Simulation summary

Rb₂TiAt₆ (Fm-3m) | r2SCAN+rVV10 | calculated smallest direct band-gap energy E_g,dir 0.72 eV | calculated band gap including spin-orbit coupling 0.39 eV | calculated lowest direct energy gap with spin–orbit effects 0.45 eV